crystal  symmetry  method  Debye temperature Θ_D from the average sound velocity [K]
Ba2S3Sr  #164  LDA  281.4
PdIn2  P4/mmm  AM05  193.7
scandium arsenate  #13  PBEsol  635.0
CoHgMg2Zn2  #12  PBEsol  327.2
CN3NbW3  #25  PBEsol  615.7
CoRuScZr  #99  PBEsol  400.0
Ag4KRbTe4Tl2  #12  PBEsol  155.9
Sc4CSeS2  P2/m  PBEsol  552.5
Li4N4SnTi  #12  MACE-MPA-0 (machine-learned potential)  662.5
Hf2NPd  #160  PBEsol  323.4
CuGa2Ni2RuTa2  #21  r2SCAN  319.7
OS2Sr3  #164  PBEsol  336.5
KNaS  P63/mmc  PBEsol  299.6
AuClRb2  #166  PBEsol  119.2
AlCuGa  #216  PBEsol  384.2
AlGa3In2Sb6  #25  PBEsol  231.5